Simulation summary

Crystal & Case & Theory & Result \\
\hline
intermediate of the gas-phase protolysis Sc(Me-amd)Cp2 + HCl → ScCp2Cl + HMe-amd & singlet, whose only reacting bonds are the old Sc-N and the new H-N; HMe-amd: N,N'-dimethylacetamidine, Me-amd: N,N'-dimethylacetamidinate & ωB97X-D3(BJ) & Sc–N distance (bond broken in the reaction) 2.25 angstrom; Mayer bond index of the Sc-N bond that the reaction cleaves 0.91; H–Cl distance (bond broken in the reaction) 1.84 angstrom; Mayer bond index of the H-Cl bond that the reaction cleaves 0.41; separation of the scandium and chlorine atoms between which the reaction forms a bond 4.43 angstrom; Mayer bond order (MBO) of the Sc–Cl bond created during the reaction 0.05 \\
the intermediate in the aqueous cleavage of the Sc-N bond of Sc(OH)F(H2O)-NHSc(OH)2(H2O) (a cluster model of ScN) by HF with H3O⁺ & 3 further explicit waters, etchant at 1 mol/L, its parts already together, a path on which the metal first binds the new group; at this point: with the bond whole and a new group other than water on the metal & B3LYP-D4/C-PCM & interatomic distance r(Sc-N) for the bond to the departing group 2.183 angstrom \\